DFT results

With PBEsol, we obtain for Hf2V3Fe (#194) a V/N of 15.1 Å³/atom.
With MACE-MPA-0 (machine-learned potential), we obtain for Ta3V3CrGa (#146) a V/N of 15.1 Å³/atom.
With PET-OMat-S (machine-learned potential), we obtain for Zr2Ir2FeNiAl2 (#115) a V/N of 15.2 Å³/atom.
With HSE06, we obtain for Pt2PdGe (#12) a V/N of 15.1 Å³/atom.
With SCAN+rVV10, we obtain for K6AsBi (#187) a V/N of 40.3 Å³/atom.
With PET-OMat-S (machine-learned potential), we obtain for ZrOsFeSn (#215) a V/N of 16.3 Å³/atom.
Calculations on YCu2Si2 (I4/mmm) with r2SCAN yield a V/N of 15.6 Å³/atom.
With r2SCAN, we obtain for Hf3Rh4In (#12) a V/N of 17.1 Å³/atom.
Calculations on CaBi2F8 (#139) with PBEsol yield a V/N of 15.6 Å³/atom.
With PBEsol, we obtain for Mn4NiAuN2 (#187) a V/N of 10.7 Å³/atom.
With r2SCAN, we obtain for Pd3In2Sb (#63) a V/N of 20.2 Å³/atom.
Calculations on K2PtSb2 (Cmcm) with r²SCAN+D3(BJ)-ATM yield a V/N of 32.1 Å³/atom.
Calculations on Mg3SiS (#74) with r2SCAN yield a V/N of 21.4 Å³/atom.
With r2SCAN, we obtain for Co2Cu2Ni (#12) a V/N of 11.0 Å³/atom.
Calculations on strontium monotelluride (#194) with PBEsol yield a V/N of 36.7 Å³/atom.
Calculations on Mo2P3 (#38) with r2SCAN yield a V/N of 15.6 Å³/atom.